{"formula": "amorphous Al2O3 with 7.2 OH/nm²", "case": "(1,3-cyclohexadiene)(p-cymene)ruthenium adsorbed, 1.11 nm² supercell", "xc": "transition-state theory on optB88-vdW//r²SCAN+rVV10", "remark": "not checked against measurements; includes a surface proton's move; one patch of a glass that a learned potential made; the slab has a lower form", "Arrhenius activation energy of molecular desorption at 250 °C [eV]": 1.37, "log10 of the rate coefficient for molecular desorption in s⁻¹ at 150 °C": 2.2, "log10 of the rate coefficient for molecular desorption in s⁻¹ at 250 °C": 5.3, "log10 of the rate coefficient for molecular desorption in s⁻¹ at 350 °C": 7.4, "log10 of the rate coefficient for molecular desorption in s⁻¹ at 450 °C": 8.9}
{"formula": "removal of one chlorine atom from an isolated MoSCl molecule to leave MoS", "xc": "CCSD(T)//ωB97X-D3(BJ)", "remark": "not checked against measurements; some of this molecule's thresholds have a large triples correction", "bond dissociation energy D_0 [eV]": 4.49}
{"formula": "gaseous CH3CH(CH3)NC(CH3)NC(CH3)CH3", "xc": "PBE0-D3(BJ)", "shortest C–H bond [angstrom]": 1.090, "longest C-H bond length [angstrom]": 1.10, "minimum C–C bond length [angstrom]": 1.500, "longest carbon-carbon bond length [angstrom]": 1.52, "shortest C–N bond [angstrom]": 1.270, "longest C-N bond length [angstrom]": 1.45}
{"formula": "reaction Ru(CH3)Cl(CO)3* + H* → RuCl(CO)3* + CH4* on Al-terminated RuAl(100)", "xc": "harmonic transition-state theory on r²SCAN+rVV10//rev-vdW-DF2", "remark": "the same calculation in rev-vdW-DF2 missed its lab check on barriers", "log10 of the forward rate coefficient in s⁻¹ per surface site at 200 °C, for unit coverages of the reactants": 2.0, "log10 of the forward rate coefficient in s⁻¹ per surface site at 300 °C, for unit coverages of the reactants": 3.9, "log10 of the forward rate coefficient in s⁻¹ per surface site at 400 °C, for unit coverages of the reactants": 5.2, "log10(k_rev/s⁻¹) at 300 °C, per site at unit coverages": -7.9}
{"formula": "gaseous B(CF3)", "case": "name: (trifluoromethyl)boron", "xc": "ωB97M-V//ωB97X-D3(BJ)", "vertical ionization energy [eV]": 10.41, "adiabatic ionization energy (AIE) [eV]": 10.17}
{"formula": "one cesium atom on a suspended hexagonal BN single layer with a four-atom nanopore centred on a missing B site, its three neighbours also missing", "xc": "rev-vdW-DF2 on r²SCAN+rVV10 geometries", "remark": "the same calculation in r2SCAN+rVV10 missed its lab check", "E_bind at the most favourable binding site, free-atom reference, positive when bound [eV]": 0.88, "saddle-point energy for permeation relative to the free atom [eV]": 5.93, "energy at the most stable site relative to an adatom on the pristine sheet [eV]": -0.58, "saddle-point energy for permeation through the sheet, relative to an adatom on the pristine sheet [eV]": 6.23}
{"formula": "SiH3SiH(a) → SiH3(a) + SiH(a) at the Si-terminated NiSi2(111) surface", "xc": "RPBE//rev-vdW-DF2", "E_a from the adsorbed reactant [eV]": 0.33}
{"formula": "free-standing (101) slab of polar orthorhombic (Pca21) ZrO2 with 8 cation layers", "case": "polar c axis, 1 O replaced by N on the positive surface and 1 by F on the negative surface per 37 Å² cell", "xc": "r²SCAN+rVV10", "remark": "not checked against measurements; the k-mesh can miss a band edge", "E_ea relative to the bulk conduction-band edge (positively polarised face) [eV]": 2.11, "bulk-referenced electron affinity (negative polarization face) [eV]": 3.03}